Crystal & Symmetry & Case & Theory & Phonon frequency below which 50% of the heat is carried for a grain size of 100 nm [cm-1] & Phonon frequency below which 90% of the heat is carried for a grain size of 100 nm [cm-1] \\
\hline
Dy2HfS5 & Pnma & at 300 K & r2SCAN meta-GGA & 54 & 129 \\
trigonal BaPtRuO$_6$ & P312, trigonal & 300 K & r2SCAN meta-GGA & 68 & 183 \\
cubic Ca$_6$TiO$_8$ & Fm$\bar{3}$m, cubic & 300 K & r2SCAN meta-GGA & 106 & 267 \\
triclinic Ba$_4$ZrN$_4$ & P$\bar{1}$, triclinic & 300 K & r2SCAN meta-GGA & 43 & 338 \\
CaAgP & Pnma & at 600 K & r2SCAN meta-GGA & 44 & 209 \\
UBa$_2$K$_3$S$_6$ & C2/m, no. 12 & at 300 K & r²SCAN+rVV10 & 47 & 229 \\
perovskite NaMgH$_3$ & - & 300 K & r2SCAN meta-GGA & 92 & 430 \\
monoclinic LaBiO$_4$ & C2/c, monoclinic & 600 K & r2SCAN meta-GGA & 65 & 322 \\
rhombohedral MoTeSe & R3m, rhombohedral & 300 K & r²SCAN+rVV10 & 73 & 120 \\
orthorhombic MnSO$_4$ & Pmn2$_1$, orthorhombic & 300 K & r²SCAN+U & 78 & 186 \\
FeON & I4/mmm & at 300 K & r2SCAN meta-GGA & 140 & 258 \\
orthorhombic CaNi$_2$O$_3$(O$_2$) & Pmmn, orthorhombic & 300 K & r²SCAN+U & 97 & 263 \\
monoclinic FeTaTe$_3$ & P2$_1$/m, monoclinic & 300 K & r²SCAN+rVV10 & 45 & 84 \\
orthorhombic BaYAgSe$_2$S & Cmcm, orthorhombic & 600 K & r²SCAN+rVV10 & 47 & 119 \\
trigonal MgBe$_2$P$_2$ & P$\bar{3}$m1, trigonal & 300 K & r2SCAN meta-GGA & 163 & 288 \\
delafossite CuRhO$_2$ & R$\bar{3}$m, rhombohedral & 600 K & r2SCAN meta-GGA & 164 & 261 \\
Li4GeO4 & Cmcm & at 600 K & r2SCAN meta-GGA & 105 & 300 \\
orthorhombic Rb$_2$TeSe$_2$ & Cmc2$_1$, orthorhombic & 300 K & r²SCAN+rVV10 & 33 & 86 \\
monoclinic Sr$_2$Ca$_3$As$_4$ & P2$_1$/c, monoclinic & 600 K & r²SCAN+rVV10 & 46 & 129 \\
orthorhombic Ba$_2$YAlS$_5$ & Cmc2$_1$, orthorhombic & 300 K & r²SCAN+rVV10 & 60 & 181 \\
rhombohedral Mg$_2$ScCr$_3$S$_8$ & R$\bar{3}$m, rhombohedral & 600 K & r2SCAN meta-GGA & 75 & 202 \\
monoclinic LiBa$_2$AlS$_4$ & P2$_1$/m, monoclinic & 300 K & r²SCAN+rVV10 & 51 & 252 \\
hexagonal NdPO$_4$ & - & 600 K & r2SCAN meta-GGA & 63 & 301 \\
rhombohedral Ba$_3$Ru$_2$O$_9$ & R$\bar{3}$c, rhombohedral & 300 K & r2SCAN meta-GGA & 46 & 158 \\